DFT results

Na2S5 (Pnma), conduction-band electrons / r2SCAN + spin-orbit coupling / Seebeck coefficient S at room temperature and doping concentration 1e+18 cm⁻³: -652 μV K⁻¹ / Seebeck coefficient S at room temperature and doping concentration 1e+19 cm⁻³: -455 μV K⁻¹ / Seebeck coefficient S at room temperature and doping concentration 1e+20 cm⁻³: -262 μV K⁻¹ / Seebeck coefficient S at room temperature and doping concentration 1e+21 cm⁻³: -101 μV K⁻¹